DFT results

Within rev-vdW-DF2, an ordered monolayer of the carboxylic acid C3H6O2 (R-COOH → RCOO* + ½ H2, R = ethyl) on Ni(111) (clean surface) (areal density 4.81 nm⁻², 1-molecule supercell) (remark: not checked against measurements) is found to have a reaction energy per molecule relative to the uncoated surface and gas-phase molecules (negative = favorable) of -1.00 eV, a SAM formation energy per area vs the unfunctionalized surface and gas-phase precursor (favorable when negative) of -4.8 eV/nm² and a work function Φ of the uncoated substrate of 5.37 eV. An ordered monolayer of the phosphonic acid C8H19O3P (R-PO(OH)2 → RPO3* + H2, R = octyl) on Rh(111) (clean surface) (areal density 4.6 nm⁻², 2-molecule supercell) was studied in rev-vdW-DF2 (remark: not checked against measurements), where its reaction energy per molecule relative to the uncoated surface and gas-phase molecules (negative = favorable) equals -1.38 eV, its SAM formation energy per area vs the unfunctionalized surface and gas-phase precursor (favorable when negative) equals -6.3 eV/nm² and its work function Φ of the uncoated substrate equals 5.46 eV. An ordered monolayer of the carboxylic acid C13H26O2 (R-COOH → RCOO* + H*, R = dodecyl, H* on a surface anion) on pristine (001) facet of monoclinic-phase ZrO₂ (areal density 2.48 nm⁻², 2-molecule supercell) was studied in rev-vdW-DF2 (remark: not checked against measurements; the surface may rebuild to a lower form; includes a rearrangement of the surface), where its reaction energy per molecule relative to the uncoated surface and gas-phase molecules (negative = favorable) equals -3.18 eV and its SAM formation energy per area vs the unfunctionalized surface and gas-phase precursor (favorable when negative) equals -7.9 eV/nm². Within r²SCAN+rVV10 on rev-vdW-DF2 geometries, an ordered monolayer of the aminosilane C15H33NSi (O-H* + R-SiMe2(NMe2) → O-SiMe2R* + HNMe2, R = undec-10-enyl) on hydroxylated α-Al₂O₃(0001) (15.3 bridging OH/nm²) (areal density 2.56 nm⁻², 2-molecule supercell) (remark: not checked against measurements) is found to have a reaction energy per molecule relative to the uncoated surface and gas-phase molecules (negative = favorable) of -0.97 eV.